Simulation summary

r²SCAN+rVV10 and r²SCAN predicts that defect chalcopyrite mercury gallium selenide has a largest thickness-shear coupling k² of 2.4 %, a maximum effective transverse piezoelectric coefficient e_31,f of 0.30 C/m² and a highest figure of merit for piezoelectric energy harvesting of 0.79 GPa.